First-principles data

We ran r²SCAN on Cu_{Cd} in Cd2OSe (space group I-42d) (1/16 substitution) and found that its net spin moment of the cell is 1.001 μB and its largest spin moment on one atom is 0.438 μB. When Nb_{Ti} in TiTaWAl (space group F-43m) (1/8 substitution) is calculated with GGA-PBEsol, the substitution energy is 0.70 eV.